| Formula | Symmetry | Functional | Remark | SnSSe–GeSSe mixing energy (Pccm endmembers as reference) [meV atom⁻¹] |
|---|---|---|---|---|
| SnGeS2Se2 | P222, No. 16 | HSE06+D3(BJ) | doubtful: it includes the strain energy of another functional's geometry | 1.878 |
| Sn3GeS4Se4 | P222, No. 16 | r²SCAN50 | doubtful: it includes the strain energy of another functional's geometry | 9.343 |